{"formula": "the gas-phase dissociation GeMe(OMe) → Ge(OMe) + CH3", "xc": "B2GP-PLYP-D3(BJ)//ωB97X-D3(BJ)", "remark": "not checked against measurements", "bond dissociation energy at 0 K [eV]": 2.75}